Calculated properties

Ti2Mo3, (100) film, about 13 Å thick ({211} on the underlying cubic axes), with Nb for the outermost Ti by PBE => vacuum work function 3.2 eV
SnGeSi2O8 (Cmm2, #35), V_Si^{0} defect (site 2 of 2), 24-atom supercell by r²SCAN => average outward breathing displacement of the defect's nearest neighbours 0.134 Å, greatest distance moved by any host atom 0.224 Å
CrCS (Pmn21), (100) surface, 5.8 Å film by LDA => theoretical Eg 0.0 eV
ordered TaAs0.5P0.5 (Pc, #7) by r2SCAN+D3(BJ) => bulk modulus 207 GPa
YNi2Ge2 (I4/mmm, #139), V_Y^{0} defect, 25-atom supercell by PBE => electronic DOS in a window of about ±0.4 eV centered on the Fermi energy 0.699 states/eV per atom
BiSbTe2Se (R3m, #160), atomically thin sheet, 2 ML by HSE06@PBE => theoretical Eg 0.7 eV
MgMn2O4 (I4_1/a, #88), N_O defect, x_N = 12.5% by PBEsol (remark: not the ground state) => total magnetic moment per cell 11.03 Bohr magnetons, max. atomic spin moment ms 3.448 Bohr magnetons
PtPdGeSi (Pmc21) by PBEsol => Debye temperature ΘD from the average sound velocity 328.3 K